Computed values

PBE predicts that AlHfTaO₆ (P1̄) has a volume of 11.2 A^3/atom.

PBE predicts that Ca₂MoN₃ (C2/m) has a volume of 16.8 A^3/atom.